Computed values

amorphous In-Ga-Zn-O (In:Ga:Zn = 4:1:1), In atom (bonded to 6 O at 2.12 to 2.32 Å), defect-free quenched configuration #4 by r²SCAN (remark: such values missed their lab check, which had only other elements; a learned potential made the glass) => ¹¹⁵In NMR quadrupolar coupling parameter C_Q 226 MHz, ηQ 0.39